First-principles data

| Crystal | Symmetry | System | Theory | Remark | Result |
|---|---|---|---|---|---|
| ZnNbVO6 | Cm, monoclinic | +2% [100] uniaxial strain | PET-OMat-S (machine-learned potential) | - | volume 12.4 Å³ per atom |
| MgHg3S4 | P-43m | - | DFT-LDA | - | calculated band gap 0.22 eV |
| Sr3Sb2O8 | R-3m | +1% biaxial strain in the (0001) plane | evGW@r²SCAN | - | calculated band gap 5.69 eV |
| Pt2Pd5 | C2/m, monoclinic | biaxially strained by -2% in the (001) plane | DFT (r2SCAN) | - | volume 14.9 Å³ per atom |
| manganese diphosphide | P6/mmm, hexagonal | - | DFT (PBEsol) | not the ground state | density 4.996 g/cm³; mean distance to the nearest neighbour 2.464 Å; lattice constant a 4.249 Å; lattice constant c 2.484 Å; mean distance from the P site to its 3 nearest neighbours 2.453 Å |
| Mg3Zn4Se7 | R3m, rhombohedral | - | DFT-LDA | - | hole mass (harmonic mean over directions) 0.319 m_e |
| RhIn2 | Fm-3m, cubic | - | DFT (r2SCAN) | - | lattice constant a 6.321 Å; density 8.747 g/cm³; mean distance to the nearest neighbour 2.737 Å; shortest distance from Rh to another atom 2.737 Å |
| Fe2Pt3Ni2 | I4mm, tetragonal | - | HISS | - | density of states within about 0.2 eV of the Fermi level 0.306 states/eV per atom; spin polarisation near the Fermi level -29.08 %; largest spin moment on one atom 3.575 μB |
| BaGe3O4 | P-62c, hexagonal | in the BaSn3O4 lattice | TASK | - | hole mass (harmonic mean over directions) 1.175 m_e |
| InTlF6 | R-3, rhombohedral | - | revTPSS | - | calculated smallest direct gap 3.036 eV |
| B5Al3PSb7 | Pmm2, orthorhombic | -2.4% [100] uniaxial strain | WC | - | calculated band gap 0.00 eV |
| C8H6F4 | P-1, triclinic | - | HSE06+D3(BJ) | doubtful: it includes the strain energy of another functional's geometry | formation energy -0.52 eV per atom |
| SnPb2Si13 | P-42m, tetragonal | in the SnGe2Si13 lattice | MACE-MPA-0 (machine-learned potential) | - | elastic constant C44 32.76 GPa; Poisson's ratio (Hill average) 0.388; longitudinal speed of sound in a polycrystal 5.753 km/s; transverse speed of sound in a polycrystal 2.466 km/s; elastic Debye temperature 297.7 K |
| CaPtPdGe2 | I-4m2, tetragonal | - | hybrid DFT (HSE06) | without LO-TO splitting | highest zone-center phonon frequency 230 cm⁻¹ |
| Rh8Co | I4/mmm, tetragonal | at 8 gigapascals | DFT (r2SCAN) | - | density of states within about 0.2 eV of the Fermi level 1.342 states/eV per atom; spin polarisation near the Fermi level 17.76 %; largest spin moment on one atom 1.936 μB |
| YIn3AlN5 | Imm2, orthorhombic | - | DFT (PBEsol) | - | bulk modulus 140 GPa |